{"compound": "Co5Pt6Ni(001)", "space_group": "Immm, no. 71", "system": "5.6 Å thick layer", "method": "r2SCAN meta-GGA", "near-Fermi-level density of states (DOS, window half-width ≈ 0.2 eV) [states/eV per atom]": 0.753, "spin polarisation of the electronic states near the Fermi level [%]": -55.98, "largest single-site spin moment (m_max) [μ_B]": 2.245}
{"compound": "RhAuIn4", "system": "(101) surface slab, ≈7-Å-thick layer, film plane {111} in the underlying cubic frame", "method": "HSE06 hybrid DFT", "remark": "doubtful", "near-Fermi-level density of states (DOS, window half-width ≈ 0.2 eV) [states/eV per atom]": 0.396}
{"compound": "ZrWSi", "system": "(001) film, about 8 Å thick (on the ordered crystal's own axes)", "method": "vdW-DF-cx", "near-Fermi-level density of states (DOS, window half-width ≈ 0.2 eV) [states/eV per atom]": 0.686}
{"compound": "NiAu4(110)", "space_group": "I4/m, no. 87", "system": "4.5 Å thick layer", "method": "r2SCAN meta-GGA", "remark": "doubtful: the average over energy may be far from the value at the Fermi level itself, and can even change the other way", "near-Fermi-level density of states (DOS, window half-width ≈ 0.2 eV) [states/eV per atom]": 0.745}
{"compound": "TiCr2", "system": "(10-10) surface slab, t ≈ 8 Å, outermost Cr atoms replaced with Mo", "method": "optPBE-vdW", "near-Fermi-level density of states (DOS, window half-width ≈ 0.2 eV) [states/eV per atom]": 1.034}
{"compound": "Mn5Fe", "system": "(010) surface slab, t ≈ 11 Å, outermost Mn atoms replaced with V", "method": "GGA-PBEsol", "near-Fermi-level density of states (DOS, window half-width ≈ 0.2 eV) [states/eV per atom]": 1.379, "spin polarisation of the electronic states near the Fermi level [%]": -0.47}
{"compound": "AuSnSb2", "space_group": "I-42d", "method": "r2SCAN+D3(BJ)", "near-Fermi-level density of states (DOS, window half-width ≈ 0.2 eV) [states/eV per atom]": 0.492}
{"compound": "Cs2TaBr2I4", "space_group": "C2/m, no. 12", "method": "r2SCAN meta-GGA", "near-Fermi-level density of states (DOS, window half-width ≈ 0.2 eV) [states/eV per atom]": 0.897}
{"compound": "TaPt(110)", "space_group": "P4/mmm, no. 123", "system": "9.9 Å thick layer", "method": "r2SCAN+SOC", "near-Fermi-level density of states (DOS, window half-width ≈ 0.2 eV) [states/eV per atom]": 0.686}
{"compound": "Fe3Ni(0001)", "space_group": "R-3m, no. 166", "system": "4.8 Å thick layer", "method": "r2SCAN meta-GGA", "near-Fermi-level density of states (DOS, window half-width ≈ 0.2 eV) [states/eV per atom]": 0.775, "spin polarisation of the electronic states near the Fermi level [%]": -64.94, "largest single-site spin moment (m_max) [μ_B]": 3.130}
{"compound": "Au3Ag4", "space_group": "C2/m", "system": "(001) surface, 12.5 Å film", "method": "GGA-PBEsol", "remark": "doubtful", "near-Fermi-level density of states (DOS, window half-width ≈ 0.2 eV) [states/eV per atom]": 0.254}
{"compound": "Sr4Au2N", "space_group": "I4/mmm, no. 139", "method": "GGA-PBEsol", "near-Fermi-level density of states (DOS, window half-width ≈ 0.2 eV) [states/eV per atom]": 0.466}
{"compound": "Ti4VPd3(110)", "space_group": "P4/mmm, no. 123", "system": "6.1 Å thick layer", "method": "GGA-PBEsol", "remark": "doubtful: the average over energy may be far from the value at the Fermi level itself, and can even change the other way", "near-Fermi-level density of states (DOS, window half-width ≈ 0.2 eV) [states/eV per atom]": 1.247}
{"compound": "YCo2Ge2", "space_group": "P4/nmm", "system": "(100) surface, 4.0 Å film", "method": "HSE06 hybrid DFT", "remark": "doubtful", "near-Fermi-level density of states (DOS, window half-width ≈ 0.2 eV) [states/eV per atom]": 0.578}
{"compound": "Nb2AsP", "space_group": "Imm2", "system": "(010) surface, 15.3 Å film", "method": "rMS-RPBEl", "near-Fermi-level density of states (DOS, window half-width ≈ 0.2 eV) [states/eV per atom]": 0.448}
{"compound": "InSn5", "space_group": "Cmmm, no. 65", "method": "HSE06 hybrid DFT", "remark": "doubtful", "near-Fermi-level density of states (DOS, window half-width ≈ 0.2 eV) [states/eV per atom]": 0.412}